Calculated properties

compound & symmetry & case & theory & cell volume per atom [Å³/atom] \\
\hline
tetragonal TeO2Br2 & P4/mmm & - & PET-MAD-S 1.6 (machine-learned potential) & 24.1 \\
tetragonal ScTiFe2 & P4/mmm & - & DFT (PBEsol) & 13.5 \\
YNaSn2S4 & P2/m & - & PET-MAD-S 1.6 (machine-learned potential) & 23.6 \\
cubic Ni4CuIn & F-43m & - & DFT (LDA) & 11.8 \\
V2CrMn3 & R-3m & - & DFT (r2SCAN) & 11.7 \\
orthorhombic Sc3S4 & Cmmm & - & DFT (r2SCAN) & 20.0 \\
triclinic Co2PdSe4 & P1 & P1 order & DFT (PBEsol) & 16.7 \\
Cd2STe & R3m & R3m order with 50% unlike pairs & BEEF-vdW & 31.7 \\